[PBEsol] Cs2KCr3Te6 [C2/m]: bulk modulus B_0 = 37 GPa
[r²SCAN+SOC] NiBi2 [Pa-3], point defect Sb_Bi, 1 in 16 (remark: doubtful: it includes the strain energy of another functional's geometry): substitution energy = -0.34 eV
[HSE06] Y2CF2 [P-3m1], (11-20)-oriented surface, 5.4 Å film: calculated minimum vertical band gap = 1.152 eV
[r2SCAN] NiRhF6 [R-3]: magnetic moment = 0.38 Bohr magnetons per atom
[LDA] Ti4Fe [I4/m]: electronic density of states near the Fermi level (within about 0.2 eV) = 1.344 states/eV per atom
[TM] Sr3SbO6 [R-3], point defect Y_Sr (site 1 of 2), 1 in 12 (remark: doubtful: it includes the strain energy of another functional's geometry): substitution energy = -4.67 eV
[HSE06] Ti2AgAl3 [P3m1], (11-20)-oriented surface, 5.8 Å film: calculated bandgap energy = 0.00 eV
[PBEsol] PtAu3 [P-6m2], Co substituting for Pt, 1 in 9 (remark: doubtful): substitution energy = 0.74 eV
[HSE06] TaNb2Mo5 [I4/mmm]: calculated bandgap energy = 0.00 eV
[r2SCAN] beta-cobalt: magnetic moment = 1.81 Bohr magnetons per atom; vs experiment: saturation moment per atom = 1.7 μB (close-packed cubic)
[LDA] InGaCrAlO6 [R3]: hole effective mass m_h* harmonically averaged over directions = 3.982 mₑ, modulus of rigidity (Hill average) = 107.8 GPa, Hill Young's modulus E_H = 279.0 GPa, elastic stiffness c11 = 402.7 GPa, elastic stiffness c12 = 182.1 GPa, elastic stiffness c13 = 143.0 GPa
[HSE06] PtCu5Zn6 [Immm], neutral Cu-on-Zn antisite (next to 7 Cu, 1 Pt and 4 Zn), 36-atom cell, from the pure elements (remark: doubtful: it includes the strain energy of another functional's geometry): formation energy E_f = 0.12 eV
[HSEsol] Ag2CrBr6 [R-3], atomically thin sheet, 1 layer: largest on-site spin moment = 3.070 μB
[HSE06] Mg5Zn3O8 [Pm]: calculated largest eigenvalue gap in the neighborhood of the Fermi level = 4.410 eV, calculated ε(lowest unoccupied) − ε(highest occupied) = 4.410 eV
[r2SCAN] Au4InGa2, (10-11) film, about 11 Å thick (on the ordered crystal's own axes), with Si for the outermost Ga: work function φ = 4.59 eV
[r2SCAN] CaNi4Sb2 [I4/mcm], (101)-oriented surface, 13.5 Å film: work function φ = 3.92 eV